Q: What does PBEsol give for the band of the torsion of OH bonded to Si (one mode per cell) at the reacting site before the step Hf-O-H* + AlMe3 → Hf-O-AlMe2* + CH4 (earlier: HfCl4 binds at O-H and loses Cl as HCl, then H2O replaces the grafted group's Cl with OH, releasing HCl (three times)) on alpha-cristobalite SiO2 (101) surface carrying 4.9 × 10¹⁴ single silanols/cm² (cell area 1.6 nm²) (remark: such values missed their lab check in r2SCAN+rVV10)?
A: The ν̃_harm is 870 1/cm.

Q: What does r2SCAN give for a C atom occupying an O lattice site (C_{O}) in HfO2 [Pca21] (charge -2, at a 4-fold site of O, C1 symmetry, local vibrational mode: the only one) (remark: its lab check passed, but had no case like this)?
A: The ν_harm is 869 1/cm and the harmonic frequency with ¹³C substituted for ¹²C at the defect C atom is 842 1/cm.

Q: What does rev-vdW-DF2 give for the band of the symmetric C-H stretch of CH2 bonded to C and Si (one mode per cell) at the reacting site after the step O-H* + Si(nPr)Cl3 → O-Si(nPr)Cl2* + HCl on OH-terminated α-Al2O3(0001) with 15.3 bridging OH nm⁻² (cell area 1.4 nm²) (remark: such values missed their lab check in r2SCAN+rVV10; the product may have lower forms)?
A: The ν̃_harm is 2933 1/cm.

Q: What does r2SCAN+rVV10 give for the band of the torsion of CH3 bonded to three Mo (mixed with the rock of CH3 bonded to three Mo; one mode per cell) at the reacting site after the step AlMe2(OiPr) → AlMe(OiPr)* + Me* on clean Mo(110) (cell area 1.1 nm²) (remark: such values missed their lab check in r2SCAN+rVV10; the product may have lower forms)?
A: The ν̃_harm is 455 1/cm and the harmonic frequency ω of the deuterated analog (D for H) is 324 1/cm.